compound, space group, case, functional, remark, result
MoRu11, R32, "+1% uniaxial strain along [1-100], other dimensions held", GFN1-xTB (tight binding), -, strain-induced change in total energy 1.714 meV/atom; longitudinal stress in uniaxial tension (+) or compression (−) 3.405 GPa
RuCoNiSi6, P3m1, -0.75% biaxial strain in the (0001) plane, DFT (LDA), doubtful, strain-induced change in total energy 1.593 meV/atom; average in-plane stress (σ_xx + σ_yy)/2 (tensile > 0) -2.101 GPa
In4As3Sb, Cm, +0.8% uniaxial strain along [100], DFT (PBEsol), -, strain-induced change in total energy 0.461 meV/atom; longitudinal stress in uniaxial tension (+) or compression (−) 0.626 GPa
Ta3Nb4N7, I4/mmm, -3% biaxial strain in the (001) plane, MACE-MPA-0 (machine-learned potential), -, strain-induced change in total energy 32.83 meV/atom; average in-plane stress (σ_xx + σ_yy)/2 (tensile > 0) -16.74 GPa
Si3Ge2Sn, P3m1, +1.5% uniaxial strain along [1-100], DFT (PBEsol), -, strain-induced change in total energy 1.705 meV/atom; longitudinal stress in uniaxial tension (+) or compression (−) 1.714 GPa
rhombohedral CoIr, R-3m, -2.4% biaxial strain in the (0001) plane, PET-OMat-S (machine-learned potential), -, strain-induced change in total energy 24.35 meV/atom; average in-plane stress (σ_xx + σ_yy)/2 (tensile > 0) -12.88 GPa
carbon (C), -, "2D form, -1.5% biaxial strain in its plane", rSCAN, -, strain-induced change in total energy 18.30 meV/atom; average in-plane stress (tensile positive) -7.074 N/m
tetragonal BST50 (BaSrTi2O6), P4/mmm, +1.5% biaxial strain in the (001) plane, rigid-ion Morse (force field), -, strain-induced change in total energy 3.827 meV/atom; average in-plane stress (σ_xx + σ_yy)/2 (tensile > 0) 3.221 GPa
tetragonal Br2CsIPb, P4/mmm, "+1.6% biaxial strain in the (100) plane, other dimensions held", DFT (PBEsol), doubtful, strain-induced change in total energy 3.340 meV/atom
monoclinic Mg2O3Zn, C2/m, "-3% biaxial strain in the (001) plane, other dimensions held", rigid-ion Morse (force field), -, strain-induced change in total energy 24.58 meV/atom; average in-plane stress (σ_xx + σ_yy)/2 (tensile > 0) -15.28 GPa
hexagonal Mg14NaNb, P-6m2, +1.5% biaxial strain in the (11-20) plane, DFT (PBEsol), doubtful, strain-induced change in total energy 1.653 meV/atom
rhombohedral As2Ge2STe4, R3m, "+2% biaxial strain in the (0001) plane, other dimensions held", rev-vdW-DF2, -, strain-induced change in total energy 6.972 meV/atom; average in-plane stress (σ_xx + σ_yy)/2 (tensile > 0) 2.052 GPa
vanadium ditelluride (VTe2), -, "2D form, +1% biaxial strain in its plane", SevenNet-l3i5 (machine-learned potential), -, strain-induced change in total energy 0.985 meV/atom; average in-plane stress (tensile positive) 0.391 N/m
cubic GaS8W4, F-43m, -0.75% biaxial strain in the (001) plane, GFN1-xTB (tight binding), -, strain-induced change in total energy 0.843 meV/atom; average in-plane stress (σ_xx + σ_yy)/2 (tensile > 0) -1.266 GPa
trigonal AlInP2, P3m1, +0.5% biaxial strain in the (0001) plane, PBE+D3, -, strain-induced change in total energy 0.542 meV/atom; average in-plane stress (σ_xx + σ_yy)/2 (tensile > 0) 0.762 GPa
tetragonal BiMnNa, P4/nmm, +1.5% biaxial strain in the (110) plane, PET-OMat-S (machine-learned potential), -, strain-induced change in total energy 1.367 meV/atom; average in-plane stress (σ_xx + σ_yy)/2 (tensile > 0) 0.499 GPa
Sr2TiNbO6, I4/m, +2% uniaxial strain along [100], MACE-MPA-0 (machine-learned potential), -, strain-induced change in total energy 3.255 meV/atom; longitudinal stress in uniaxial tension (+) or compression (−) 4.010 GPa
HgZnS2, P3m1, -1% biaxial strain in the (10-10) plane, Stillinger-Weber (force field), -, strain-induced change in total energy 1.847 meV/atom; average in-plane stress (σ_xx + σ_yy)/2 (tensile > 0) -1.342 GPa
HfOSe, -, "2D form, +1% biaxial strain in its plane", DFT (PBEsol), doubtful, strain-induced change in total energy 3.084 meV/atom
orthorhombic As2In4PSb, Amm2, +1.6% uniaxial strain along [010], MACE-MPA-0 (machine-learned potential), -, strain-induced change in total energy 1.203 meV/atom; longitudinal stress in uniaxial tension (+) or compression (−) 0.786 GPa
HfSnS4, Cmmm, -2.4% biaxial strain in the (001) plane, MACE-MPA-0 (machine-learned potential), -, strain-induced change in total energy 8.208 meV/atom; average in-plane stress (σ_xx + σ_yy)/2 (tensile > 0) -2.384 GPa
monoclinic CoCuNi, C2, -3% biaxial strain in the (010) plane, EAM (force field), -, strain-induced change in total energy 20.83 meV/atom; average in-plane stress (σ_xx + σ_yy)/2 (tensile > 0) -10.09 GPa
cubic lanthanum zirconate (La2Zr2O7), Fd-3m, "-2.4% uniaxial strain along [001], other dimensions held", PET-OMAD-S (machine-learned potential), -, strain-induced change in total energy 4.333 meV/atom; longitudinal stress in uniaxial tension (+) or compression (−) -4.660 GPa
SnCSi2O8, C2, -1.5% biaxial strain in the (010) plane, DFT (PBE), -, strain-induced change in total energy 1.956 meV/atom; average in-plane stress (σ_xx + σ_yy)/2 (tensile > 0) -1.327 GPa
rutile tin dioxide, P42/mnm, "+2% biaxial strain in the (001) plane, other dimensions held", PBE+D3(BJ), -, strain-induced change in total energy 10.79 meV/atom; average in-plane stress (σ_xx + σ_yy)/2 (tensile > 0) 6.700 GPa
ScIn2GaO6, R3, +1.5% biaxial strain in the (0001) plane, DFT (PBEsol), -, strain-induced change in total energy 5.642 meV/atom; average in-plane stress (σ_xx + σ_yy)/2 (tensile > 0) 5.077 GPa
Ba2ZrTiO6, Fm-3m, "+1.5% biaxial strain in the (001) plane, other dimensions held", PET-OMat-S (machine-learned potential), -, strain-induced change in total energy 6.982 meV/atom; average in-plane stress (σ_xx + σ_yy)/2 (tensile > 0) 5.088 GPa
CdCu3O4, Pm, +3.6% biaxial strain in the (001) plane, DFT (PBEsol), doubtful, strain-induced change in total energy 11.40 meV/atom
β-Ge2Hg3K2S8, -, +2.25% shear strain between [001] and [010], PET-MAD-S 1.6 (machine-learned potential), -, strain-induced change in total energy 0.405 meV/atom; shear stress σ_s 0.230 GPa
tetragonal Hf2N5Ti2V, I4/mmm, "+2% biaxial strain in the (001) plane, other dimensions held", MACE-MPA-0 (machine-learned potential), -, strain-induced change in total energy 15.17 meV/atom; average in-plane stress (σ_xx + σ_yy)/2 (tensile > 0) 10.98 GPa
CeCdCuO4, I4mm, +1.5% uniaxial strain along [110], SevenNet-0 (machine-learned potential), -, strain-induced change in total energy 2.109 meV/atom; longitudinal stress in uniaxial tension (+) or compression (−) 3.519 GPa
orthorhombic Al6CoNiRu4, Cmmm, "+2% biaxial strain in the (001) plane, other dimensions held", MACE-MPA-0 (machine-learned potential), -, strain-induced change in total energy 13.44 meV/atom; average in-plane stress (σ_xx + σ_yy)/2 (tensile > 0) 7.808 GPa